First-principles data

With HSE06, we obtain for the TiCoP(001) surface (Pnma) (t_film = 10.2 Å) (remark: doubtful: it includes the strain energy of another functional's geometry) an E_surf of 2.99 J/m^2.
With PBEsol+D3(BJ), we obtain for the K2Ag2GeSe4(010) surface (Fddd) (t_film = 13.7 Å) (remark: doubtful: it includes the strain energy of another functional's geometry) an E_surf of 0.52 J/m^2.